Simulation summary

Compound, Space group, Theory, Result, expt.
orthorhombic germanous oxide, "Pca21, no. 29", r²SCAN, index of refraction for a-polarized light 2.265; refractive index for light polarized along the b axis 2.254; refractive index for light polarized along the c axis 2.274, GeO (amorphous): refractive index 1.78
rhombohedral Sn3PS4F3, "R3, no. 146", r²SCAN, ordinary refractive index 2.028; refractive index for light polarized along the c axis 2.198, -